DFT results

| compound | functional | remark | log10 of the pseudo-first-order rate constant in s⁻¹ at 100 Pa of co-reactant and 200 °C | log10 of the pseudo-first-order rate constant in s⁻¹ at 100 Pa of co-reactant and 300 °C | log10 of the pseudo-first-order rate constant in s⁻¹ at 100 Pa of co-reactant and 400 °C |
|---|---|---|---|---|---|
| the gas-phase reaction W(NEt2)6 + H2O → W(NEt2)5(OH) + HNEt2 | transition-state theory on ωB97M(2)//PBE0-D3(BJ) | not checked against measurements; the barrier from the reactants' complex may be much higher | -23.5 | -19.1 | -15.9 |
| the gas-phase reaction AlHMe2 + H2O → AlHMe(OH) + CH4 | transition-state theory on PBE0-D3(BJ) | not checked against measurements; the reactants first form a complex; the barrier from the reactants' complex may be much higher | 4.4 | 4.1 | 3.9 |